Calculated properties

* monoclinic K2Na2Ag2SbBi [Pm]: HSEsol (remark: doubtful: it includes the strain energy of another functional's geometry) energy of mixing from Na4Ag2SbBi and K4Ag2SbBi in the Amm2 structure 25.86 meV/atom